Computed values

formula	system	functional	shortest Hf_ads–O_surf bond distance [Å]	shortest N_ads–Zn_surf bond distance [Å]	largest Δr(Hf–N) upon adsorption [Å]	largest Δr(C–N) upon adsorption [Å]
Hf(NEtMe)4 adsorbed on bare wurtzite ZnO(10-10)	non-dissociative adsorption, θ = 0.54 nm⁻²	r²SCAN+rVV10	2.07	1.98	0.319	0.033